Computed values

BaFe2HfO6 (P4/mmm) by DFT (PBEsol) => net magnetization 0.41 μ_B/atom